Calculated properties

At the HSE06 level, the complex formed by a substitutional Al impurity at the Si site and a vacant C site (Al_Si–Va_C) in 3C-SiC (space group F4̄3m) (3C polytype, charge 0, spin 1/2, about Cs symmetry, nucleus: Si with 4 C at 1.88 to 1.90 Å, 3.04 Å from the atom with the most spin) shows an atomic spin population (Voronoi partitioning) of 0.013 electrons, an atomic s spin population ρ_s (PAW sphere) of 0.002 electrons, a PAW-sphere p spin population of the atom of 0.004 electrons and an integrated d spin density inside the atomic PAW sphere of 0.002 electrons.